Computed values

formula & space group & system & method & remark & result \\
\hline
NiRuMo$_{6}$ & Pm$\bar{3}$ & - & hybrid DFT (HSE06) & - & lowest ω$_{opt}$(Γ) (< 0 if imaginary) 82.18 cm^-1 \\
La$_{4}$Ca$_{2}$Ge$_{2}$ON & I4/mmm & - & TPSS & doubtful: it includes the strain energy of another functional's geometry & heat of formation -1.23 eV atom⁻¹ \\
BeZnSe2 & Pmc21 & - & DFT (r2SCAN) & - & lowest ω$_{opt}$(Γ) (< 0 if imaginary) 63.98 cm^-1 \\
Ru$_{3}$NbTaW & P4mm & - & DFT (r2SCAN) & - & V/N 15.6 Å³ per atom \\
ordered Mg$_{0.5}$Hg$_{0.5}$Te & P$\bar{4}$m2 & - & r²SCAN+D4 & - & V/N 34.2 Å³ per atom \\
Ni$_{2}$Al & I4/mmm & - & hybrid DFT (HSE06) & - & N(E) within ~0.2 eV of E$_{F}$ 0.399 states/eV per atom; average Fermi velocity 5.966 10⁵ m/s \\
AlInCdSe$_{4}$ & I$\bar{4}$ & on the lattice of MgInAlSe4 & DFT (PBEsol) & - & calculated minimum direct energy gap 1.345 eV \\
ordered Sr$_{0.5}$Ca$_{0.5}$PdO$_{3}$ & Amm2 & - & hybrid DFT (HSE06) & - & heat of formation -1.42 eV atom⁻¹ \\